Simulation summary

DFT-r2SCAN predicts that amorphous Co17Fe44P25Si14 alloy (remark: a learned potential made the glass) has a specific heat capacity in the harmonic approximation at 100 K of 0.242 kJ/(kg K), a specific heat capacity in the harmonic approximation at 150 K of 0.350 kJ/(kg K), a specific heat capacity in the harmonic approximation at 200 K of 0.413 kJ/(kg K), a specific heat capacity in the harmonic approximation at 250 K of 0.451 kJ/(kg K), a specific heat capacity in the harmonic approximation at 300 K of 0.475 kJ/(kg K) and a specific heat capacity in the harmonic approximation at 400 K of 0.501 kJ/(kg K).

DFT-r2SCAN predicts that amorphous Ti0.5Al0.5 alloy (remark: a learned potential made the glass; some cells are partly ordered) has a specific heat capacity in the harmonic approximation at 100 K of 0.301 kJ/(kg K), a specific heat capacity in the harmonic approximation at 150 K of 0.440 kJ/(kg K), a specific heat capacity in the harmonic approximation at 200 K of 0.518 kJ/(kg K), a specific heat capacity in the harmonic approximation at 250 K of 0.564 kJ/(kg K), a specific heat capacity in the harmonic approximation at 300 K of 0.592 kJ/(kg K) and a specific heat capacity in the harmonic approximation at 400 K of 0.623 kJ/(kg K).

r2SCAN+rVV10 predicts that a-As0.5Te0.5 (remark: a learned potential made the glass) has a specific heat capacity in the harmonic approximation at 500 K of 0.243 kJ/(kg K) and a specific heat capacity in the harmonic approximation at 600 K of 0.244 kJ/(kg K).

r2SCAN+rVV10 predicts that glassy Ti-Bi-O (cation ratio Ti:Bi = 71:29) (remark: a learned potential made the glass) has a specific heat capacity in the harmonic approximation at 500 K of 0.513 kJ/(kg K) and a specific heat capacity in the harmonic approximation at 600 K of 0.530 kJ/(kg K).

r2SCAN+rVV10 predicts that a-HfZrSiAlOxNy (Hf:Zr:Si:Al = 45:23:18:14, O:N = 77:23) (remark: a learned potential made the glass) has a specific heat capacity in the harmonic approximation at 100 K of 0.136 kJ/(kg K), a specific heat capacity in the harmonic approximation at 150 K of 0.209 kJ/(kg K), a specific heat capacity in the harmonic approximation at 200 K of 0.269 kJ/(kg K), a specific heat capacity in the harmonic approximation at 250 K of 0.316 kJ/(kg K), a specific heat capacity in the harmonic approximation at 300 K of 0.352 kJ/(kg K) and a specific heat capacity in the harmonic approximation at 400 K of 0.400 kJ/(kg K).

r2SCAN+rVV10 predicts that amorphous Sn7Se93 (remark: a learned potential made the glass) has a specific heat capacity in the harmonic approximation at 100 K of 0.224 kJ/(kg K), a specific heat capacity in the harmonic approximation at 150 K of 0.260 kJ/(kg K), a specific heat capacity in the harmonic approximation at 200 K of 0.277 kJ/(kg K), a specific heat capacity in the harmonic approximation at 250 K of 0.287 kJ/(kg K), a specific heat capacity in the harmonic approximation at 300 K of 0.292 kJ/(kg K) and a specific heat capacity in the harmonic approximation at 400 K of 0.297 kJ/(kg K).

r2SCAN+rVV10 gives a-AlSiOxNy (Al:Si = 58:42, O:N = 82:18) (remark: a learned potential made the glass) a specific heat capacity in the harmonic approximation at 100 K of 0.226 kJ/(kg K), a specific heat capacity in the harmonic approximation at 150 K of 0.389 kJ/(kg K), a specific heat capacity in the harmonic approximation at 200 K of 0.534 kJ/(kg K), a specific heat capacity in the harmonic approximation at 250 K of 0.655 kJ/(kg K), a specific heat capacity in the harmonic approximation at 300 K of 0.755 kJ/(kg K) and a specific heat capacity in the harmonic approximation at 400 K of 0.899 kJ/(kg K).

r2SCAN+rVV10 gives a-Si0.65Al0.13Y0.13B0.09O1.825 (remark: a learned potential made the glass) a specific heat capacity in the harmonic approximation at 100 K of 0.254 kJ/(kg K), a specific heat capacity in the harmonic approximation at 150 K of 0.391 kJ/(kg K), a specific heat capacity in the harmonic approximation at 200 K of 0.505 kJ/(kg K), a specific heat capacity in the harmonic approximation at 250 K of 0.600 kJ/(kg K), a specific heat capacity in the harmonic approximation at 300 K of 0.678 kJ/(kg K) and a specific heat capacity in the harmonic approximation at 400 K of 0.798 kJ/(kg K).

r2SCAN+rVV10 predicts that a-HfZrAlOxNy (Hf:Zr:Al = 50:34:16, O:N = 77:23) (remark: a learned potential made the glass) has a specific heat capacity in the harmonic approximation at 500 K of 0.397 kJ/(kg K) and a specific heat capacity in the harmonic approximation at 600 K of 0.412 kJ/(kg K).

r2SCAN+rVV10 predicts that a-As41Te59 (remark: a learned potential made the glass) has a specific heat capacity in the harmonic approximation at 100 K of 0.185 kJ/(kg K), a specific heat capacity in the harmonic approximation at 150 K of 0.209 kJ/(kg K), a specific heat capacity in the harmonic approximation at 200 K of 0.219 kJ/(kg K), a specific heat capacity in the harmonic approximation at 250 K of 0.225 kJ/(kg K), a specific heat capacity in the harmonic approximation at 300 K of 0.228 kJ/(kg K) and a specific heat capacity in the harmonic approximation at 400 K of 0.231 kJ/(kg K).

r2SCAN+rVV10 gives a-Ge29Sb14Se57 (remark: a learned potential made the glass) a specific heat capacity in the harmonic approximation at 500 K of 0.295 kJ/(kg K) and a specific heat capacity in the harmonic approximation at 600 K of 0.296 kJ/(kg K).

r2SCAN+rVV10 predicts that a-Si–N–H (72 at.% Si, 5 at.% N and 23 at.% H, ρ = 2.150 g/cm³) (remark: a learned potential made the glass) has a specific heat capacity in the harmonic approximation at 500 K of 0.968 kJ/(kg K) and a specific heat capacity in the harmonic approximation at 600 K of 1.01 kJ/(kg K).